Calculated properties

According to r2SCAN+rVV10, rhombohedral K2Sn2O3 (R-3m) has a ΔEQ(¹¹⁹Sn) of 1.89 mm/s.

According to r2SCAN+rVV10, rhombohedral CoSn3PO4 (R3m) has a ΔEQ(¹¹⁹Sn) of 5.16 mm/s.

At the r2SCAN+rVV10 level, rhombohedral Sn3OsWO4 (R3m) shows a ΔEQ(¹¹⁹Sn) of 5.57 mm/s.

At the r2SCAN+rVV10 level, hexagonal EuSn2Cl6 (P-62m) shows a ΔEQ(¹¹⁹Sn) of 0.24 mm/s.

According to r2SCAN+rVV10, EuSnBr4 (R-3m) has a ΔEQ(¹¹⁹Sn) of 0.17 mm/s.

According to r2SCAN+rVV10, tetragonal Eu2SnF6 (I4/mmm) has a ΔEQ(¹¹⁹Sn) of 0.32 mm/s.

According to r2SCAN+rVV10, orthorhombic AlSnF5 (Imma) has a ΔEQ(¹¹⁹Sn) of 3.63 mm/s.